First-principles data

[GGA-PBEsol] orthorhombic Si2N2O (space group Cmc21): average high-frequency dielectric constant = 3.392, polarization-averaged long-wavelength refractive index = 1.842; vs experiment: refractive index = 1.855 (sinoite, at 589 nm, greatest principal value)
[GGA-PBEsol] CuAu-ordered Ga2PAs, (001) biaxial strain, ε = +2% (remark: doubtful: the k-mesh, or the interpolation on it, may be too coarse): average high-frequency dielectric constant = 12.81